crystal, space group, system, method, remark, result
GaSe, -, "sheet, two layers, parallel, Se over Se", MVS, -, electron affinity (EA) 3.3 eV
Pd₃Ni₃V₂, Pmmm, (1+1) SL, PET-OMat-S (machine-learned potential), -, formation energy from the elements -0.2 eV per atom
Mo₂Ta, Fd3̄m, -, PBEsol, -, a 7.362 Å; D_calc 12.41 g/cm3; average nearest-neighbor distance 2.753 Å; mean Mo–neighbor distance (6 nearest neighbors) 2.603 Å
HfTiW4N2, P21/m, 2 + 2 superlattice, HSE06, -, formation energy from the elements -0.8 eV per atom
NbTaBa₂O₆, P4/mmm, (1+1) SL, BEEF-vdW, -, calculated band gap 0.0 eV
L12 Ni₃Mn, Pm3̄m, -, WC, doubtful: it includes the strain energy of another functional's geometry, formation energy from the elements -0.1 eV per atom
PbSnSb₂O₄ICl, Amm2, (1+1) SL, r²SCAN, -, calculated band gap 2.0 eV
AuAgTi₂, Pmm2, (3+3) SL, LDA, doubtful: the result may owe much to the strain of another method's geometry, largest atomic spin magnetic moment 0.645 μ_B
PtIrCaSiGe, P2₁/m, (2+2) SL, r²SCAN, -, "D_calc 9.952 g/cm3; average nearest-neighbor distance 2.566 Å; a 8.302 Å; unit cell dimension b 4.156 Å; unit cell dimension c 10.21 Å; ∠(a, c) of the conventional cell 90.09 deg"
Al₂Ag₃Cu₃, P2₁/m, (2+2) SL, SevenNet-l3i5 (machine-learned potential), -, formation energy from the elements -0.1 eV per atom
ZrTiMn4, F-43m, -, LDA (VWN), -, net spin moment 0.3 μB/atom
WMoSiGe₃, Cm, (2+2) SL, PET-MAD-S 1.6 (machine-learned potential), -, arithmetic mean of the Voigt and Reuss shear moduli 146.6 GPa; E_VRH 343.0 GPa; ν_VRH 0.170; vL (polycrystal) 6.079 km s⁻¹; vt (polycrystal) 3.833 km s⁻¹; Debye temperature derived from elastic moduli 514.0 K
PtPdNiGa, Pmmm, -, HISS, -, net spin moment 0.2 μB/atom
ZrHfMg, P2/m, (1+1) SL, PET-MAD-S 1.6 (machine-learned potential), -, formation energy from the elements 0.1 eV per atom
Ga₃InN₂As₂, P4̄m2, -, PBEsol, -, calculated band gap 0.0 eV
ZnSc₃N, Pm3̄m, -, PET-MAD-S 1.6 (machine-learned potential), -, vL (polycrystal) 7.453 km s⁻¹; vt (polycrystal) 4.540 km s⁻¹; Debye temperature derived from elastic moduli 584.0 K